Simulation summary

## tetragonal Au₂TaMg (I4/mmm)
HISS results
N(E) within ~0.2 eV of EF: 0.355 states/eV per atom
average band velocity magnitude at EF: 6.329 10⁵ m/s

## orthorhombic SnInZr (Cmcm)
HSE12s results
remark: doubtful: the k-mesh, or the interpolation on it, may be too coarse
N(E) within ~0.2 eV of EF: 0.402 states/eV per atom

## ZrCoNiSi2 (I-4m2), +1% uniaxial strain along [001]
GGA-PBEsol results
N(E) within ~0.2 eV of EF: 0.776 states/eV per atom
near-EF spin polarization: 4.05 %
maximum spin magnetic moment on a single atom: 0.083 Bohr magnetons
strain energy Es: 0.886 meV atom⁻¹
stress along the uniaxial loading direction (positive for tension): 1.398 GPa

## Ni2Al (P-62m)
GGA-PBEsol results
N(E) within ~0.2 eV of EF: 0.652 states/eV per atom

## Ti4IrZn (P4/mmm)
r2SCAN+SOC results
N(E) within ~0.2 eV of EF: 0.577 states/eV per atom

## rhombohedral AgPdSrMg (R3m)
DFT-LDA results
N(E) within ~0.2 eV of EF: 0.361 states/eV per atom
average band velocity magnitude at EF: 7.599 10⁵ m/s

## Pd4Ni (I4/mmm)
r2SCAN meta-GGA results
N(E) within ~0.2 eV of EF: 1.032 states/eV per atom
near-EF spin polarization: -58.47 %
arithmetic mean of the Voigt and Reuss shear moduli: 64.48 GPa
Hill-averaged Young's modulus: 173.4 GPa
stiffness matrix element C11: 278.9 GPa
stiffness matrix element C12: 113.7 GPa

## cubic RuNb₃ (Fm3̄m), at 10 GPa
AM05 results
N(E) within ~0.2 eV of EF: 0.514 states/eV per atom
average band velocity magnitude at EF: 5.823 10⁵ m/s

## Sm2Ag2ZnHgGa4 (C222)
GGA-PBEsol results
N(E) within ~0.2 eV of EF: 2.436 states/eV per atom
near-EF spin polarization: 80.55 %
maximum spin magnetic moment on a single atom: 5.432 Bohr magnetons

## orthorhombic Au₃AgTa₆ (Amm2)
HSEsol+SOC results
N(E) within ~0.2 eV of EF: 0.471 states/eV per atom

## trigonal In₃Ni₂ (P3̄m1), -1% biaxial strain in the (11-20) plane
WC results
N(E) within ~0.2 eV of EF: 0.340 states/eV per atom

## monoclinic Ag₄AuCu (C2/m)
DFT-LDA results
N(E) within ~0.2 eV of EF: 0.277 states/eV per atom
arithmetic mean of the Voigt and Reuss shear moduli: 36.84 GPa
Hill-averaged Young's modulus: 102.3 GPa
Poisson's ratio (Hill): 0.388
speed of sound (longitudinal, polycrystalline): 4.034 km s⁻¹
speed of sound (shear waves, polycrystal): 1.725 km s⁻¹

## LaPdSn (P-62m), +4.5% uniaxial strain along [11-20], other dimensions held
DFT-LDA results
N(E) within ~0.2 eV of EF: 0.324 states/eV per atom

## tetragonal YEu₄Ba (P4/mmm)
r2SCAN meta-GGA results
N(E) within ~0.2 eV of EF: 1.424 states/eV per atom
near-EF spin polarization: 40.77 %
maximum spin magnetic moment on a single atom: 7.538 Bohr magnetons

## cubic ordered InAs₀.₂₅P₀.₇₅ (Pm3̄m), -2% uniaxial strain along [110]
LDA (VWN) results
N(E) within ~0.2 eV of EF: 0.569 states/eV per atom

## AuPd2Zn (P4/mmm)
GGA-PBEsol results
remark: doubtful: two programs disagree under PBEsol
N(E) within ~0.2 eV of EF: 0.536 states/eV per atom
directionally averaged resistivity–mean free path product: 10.39 10⁻¹⁶ Ω m²
resistivity–mean free path product in the basal plane: 12.49 10⁻¹⁶ Ω m²
speed of sound (shear waves, polycrystal): 1.737 km s⁻¹
Debye temperature derived from elastic moduli: 237.7 K